{"compound": "Cd5ZnO6", "space_group": "C2/m", "method": "DFT-r2SCAN", "mean atomic volume [Å³ per atom]": 12.5}
{"compound": "Y2CrO6", "space_group": "C2/c", "method": "DFT-r2SCAN", "mean atomic volume [Å³ per atom]": 12.3}